DFT results

Ti2O3(HF)(OH)F·2H2O (001) surface in P-1, #2
functional: band alignment in G0W0 (on r2SCAN's bands)
G₀W₀ ionisation potential (IP): 9.37 eV
G0W0 electron affinity of the most stable surface: 4.63 eV

Ga2O3 (0001) surface in P-3m1, #164
functional: band alignment in G0W0 (on r2SCAN's bands)
G₀W₀ ionisation potential (IP): 9.99 eV
G0W0 electron affinity of the most stable surface: 6.88 eV
experiment: Ga2O3 (C2/m): electron affinity 4 eV

NaYP2S6 (001) surface in C2, #5
functional: band alignment in G0W0 (on r2SCAN's bands)
G₀W₀ ionisation potential (IP): 8.05 eV
G0W0 electron affinity of the most stable surface: 3.86 eV

LaSiO2N (10-1) surface in C2/c, #15
functional: G₀W₀@r2SCAN, with the vacuum from r2SCAN
G₀W₀ ionisation potential (IP): 7.17 eV
E_vac − E_CBM (G_0W_0): 0.63 eV

BiZn6IO8F8 (20-1) surface in P2/m, #10
functional: band alignment in G0W0 (on r2SCAN's bands)
G₀W₀ ionisation potential (IP): 9.71 eV
G0W0 electron affinity of the most stable surface: 6.62 eV

InSiAsO6 (2-1-12) surface in P312, #149
functional: band alignment in G0W0 (on r2SCAN's bands)
remark: about 0.7 eV less on a face of like energy
G₀W₀ ionisation potential (IP): 9.91 eV
G0W0 electron affinity of the most stable surface: 4.41 eV

SrAl12Sb6Se10 (110) surface in I-43m, #217
functional: band alignment in G0W0 (on r2SCAN's bands)
remark: from the mean of two faces 0.5 eV apart
G₀W₀ ionisation potential (IP): 6.41 eV
E_vac − E_CBM (G_0W_0): 3.67 eV

KNaAl2Te2S2 (001) surface in C2/c, #15
functional: band alignment in G0W0 (on r2SCAN's bands)
G₀W₀ ionisation potential (IP): 6.64 eV
E_vac − E_CBM (G_0W_0): 2.39 eV
G0W0 driving force for photocatalytic hydrogen evolution at pH 7: 1.64 eV
hole driving force for water oxidation (G0W0, pH 7): 1.38 eV
min(HER margin, OER margin) at pH = 7 (G0W0, lowest-energy facet): 1.38 eV

Sr3As2S6 in P21/c, (20-1) surface
functional: band alignment in G0W0 (on r2SCAN's bands)
G₀W₀ ionisation potential (IP): 6.01 eV
E_vac − E_CBM (G_0W_0): 2.81 eV
VBO for holes coming from CdTe (G₀W₀, most stable face): -0.28 eV
lower of the electron and hole barriers from CdTe (G0W0): -0.28 eV
ΔEc relative to CdTe (G0W0, most stable surface): 1.67 eV

MgZnO2 (110) surface in Cmmm, #65
functional: band alignment in G0W0 (on r2SCAN's bands)
G₀W₀ ionisation potential (IP): 8.10 eV
G0W0 electron affinity of the most stable surface: 3.45 eV

Ti6Sn4W3MoO32 (1-12) surface in P1, #1
functional: band alignment in G0W0 (on r2SCAN's bands)
remark: from the mean of two faces 0.3 eV apart; a learned potential puts a cut that couldn't be used 0.34 J/m² lower
G₀W₀ ionisation potential (IP): 8.99 eV
G0W0 electron affinity of the most stable surface: 5.20 eV

GeSi11C12 (100) surface in Pm, #6, against: water
functional: band alignment in G0W0 (on r2SCAN's bands)
G₀W₀ ionisation potential (IP): 6.51 eV
E_vac − E_CBM (G_0W_0): 3.07 eV
G0W0 driving force for photocatalytic hydrogen evolution at pH 7: 0.96 eV
hole driving force for water oxidation (G0W0, pH 7): 1.26 eV
min(HER margin, OER margin) at pH = 7 (G0W0, lowest-energy facet): 0.96 eV

UO2(SeO4) in P2_1/c, #14, (001) surface
functional: band alignment in G0W0 (on r2SCAN's bands)
G₀W₀ ionisation potential (IP): 9.92 eV
G0W0 electron affinity of the most stable surface: 4.23 eV

Sc4C3 (100) surface in I-43d, #220
functional: band alignment in G0W0 (on r2SCAN's bands)
G₀W₀ ionisation potential (IP): 3.39 eV
E_vac − E_CBM (G_0W_0): 2.40 eV

TlGa2(BO3)3 (10-2) surface in C2/c, #15
functional: band alignment in G0W0 (on r2SCAN's bands)
G₀W₀ ionisation potential (IP): 9.33 eV
G0W0 electron affinity of the most stable surface: 4.33 eV

K2BaO2 (0001) surface in P-3m1, #164
functional: band alignment in G0W0 (on r2SCAN's bands)
G₀W₀ ionisation potential (IP): 2.72 eV
G0W0 electron affinity of the most stable surface: -1.49 eV

CsAl7Sb4As2Te2 in I-4m2, (001) surface
functional: band alignment in G0W0 (on r2SCAN's bands)
G₀W₀ ionisation potential (IP): 2.28 eV
G0W0 electron affinity of the most stable surface: 0.31 eV

LiZnSnSbO6 in R3, (11-20) surface
functional: band alignment in G0W0 (on r2SCAN's bands)
remark: a learned potential puts a cut that couldn't be used 0.16 J/m² lower
G₀W₀ ionisation potential (IP): 9.41 eV
G0W0 electron affinity of the most stable surface: 5.37 eV

AlP (0001) surface in P-3m1, #164
functional: band alignment in G0W0 (on r2SCAN's bands)
G₀W₀ ionisation potential (IP): 6.16 eV
G0W0 electron affinity of the most stable surface: 4.35 eV

R-Nb2O5 (001) surface
functional: band alignment in G0W0 (on r2SCAN's bands)
G₀W₀ ionisation potential (IP): 9.50 eV
G0W0 electron affinity of the most stable surface: 5.57 eV
experiment: Nb2O5 (phase not stated): ionisation energy 7.79 eV, electron affinity 4.25 eV (from conduction band minimum versus vacuum)

LiTlBa2Mg4W2O8(PO4)4 (001) surface in C2, #5
functional: band alignment in G0W0 (on r2SCAN's bands)
G₀W₀ ionisation potential (IP): 10.37 eV
G0W0 electron affinity of the most stable surface: 6.22 eV

Ge2Se3S (101) surface in C2, #5
functional: band alignment in G0W0 (on r2SCAN's bands)
G₀W₀ ionisation potential (IP): 6.96 eV
E_vac − E_CBM (G_0W_0): 4.05 eV

Ti12GeW2O32 in Fmmm, (010) surface
functional: band alignment in G0W0 (on r2SCAN's bands)
remark: from the mean of two faces 0.3 eV apart; about 0.6 eV less on a face of like energy
G₀W₀ ionisation potential (IP): 8.37 eV
G0W0 electron affinity of the most stable surface: 4.85 eV

V2W2O11 (10-1) surface in P-1, #2
functional: band alignment in G0W0 (on r2SCAN's bands)
remark: a learned potential puts a cut that couldn't be used 0.22 J/m² lower
G₀W₀ ionisation potential (IP): 8.88 eV
G0W0 electron affinity of the most stable surface: 6.53 eV

Cs2Ba2SrO4 (0001) surface in P3m1, #156
functional: band alignment in G0W0 (on r2SCAN's bands)
G₀W₀ ionisation potential (IP): 2.64 eV
G0W0 electron affinity of the most stable surface: -0.31 eV

RbTaNb2O8 in Cmcm, (010) surface, atoms: as cut
functional: band alignment in G0W0 (on r2SCAN's bands)
G₀W₀ ionisation potential (IP): 5.32 eV
E_vac − E_CBM (G_0W_0): 0.62 eV

Ba2PCl (0001) surface in R-3m, #166
functional: band alignment in G0W0 (on r2SCAN's bands)
remark: about 0.7 eV less on a face of like energy
G₀W₀ ionisation potential (IP): 4.85 eV
G0W0 electron affinity of the most stable surface: 2.57 eV

AlAsO4 (100) surface in I4_1md, #109
functional: band alignment in G0W0 (on r2SCAN's bands)
G₀W₀ ionisation potential (IP): 9.61 eV
G0W0 electron affinity of the most stable surface: 5.81 eV

Ba2ZnAs2S6 (001) surface in P2_1, #4, against: CdTe
functional: band alignment in G0W0 (on r2SCAN's bands)
G₀W₀ ionisation potential (IP): 7.05 eV
E_vac − E_CBM (G_0W_0): 3.78 eV
ΔEc relative to CdTe (G0W0, most stable surface): 0.71 eV
VBO for holes coming from CdTe (G₀W₀, most stable face): 0.77 eV
lower of the electron and hole barriers from CdTe (G0W0): 0.71 eV

MgC2 (001) surface in P4_2/mnm, #136
functional: band alignment in G0W0 (on r2SCAN's bands)
remark: the crystal distorts in a learned potential
G₀W₀ ionisation potential (IP): 7.93 eV
G0W0 electron affinity of the most stable surface: 3.19 eV

Cd(OH)Cl (0001) surface in P-3m1, #164
functional: band alignment in G0W0 (on r2SCAN's bands)
G₀W₀ ionisation potential (IP): 9.77 eV
G0W0 electron affinity of the most stable surface: 5.33 eV

TlGeAsO6 (021) surface in P2/m, #10
functional: band alignment in G0W0 (on r2SCAN's bands)
G₀W₀ ionisation potential (IP): 9.39 eV
G0W0 electron affinity of the most stable surface: 6.65 eV